Computed values

Task: estimate the RPBE//r²SCAN+rVV10 result for the etch step (*O)2SiF2 + HF(g) + HF(g) → (*O)SiF3 + *OH + HF(g) (HF breaking the Si-O back bond, with a second HF as the proton's relay) on amorphous SiO2 with 4.1 OH per nm² (at a site where one Si atom starts bonded to F at 1.58, F at 1.58, O at 1.59, O at 1.61 Å, 1.45 nm² cell) (remark: not checked against measurements; one patch of a glass that a learned potential made; one site of one small amorphous model; the reference surface relaxed to a lower form; the surface is metastable, as it has a lower form).
Answer: co-adsorption energy of both molecules before reaction (negative if bound) -0.63 eV, reaction energy (from the separated reactants to the separated products) -0.07 eV, reaction energy (from the separated reactants to the separated products, at the best site found) -0.58 eV and reaction energy (from the separated reactants to the adsorbed products, before desorption) -0.42 eV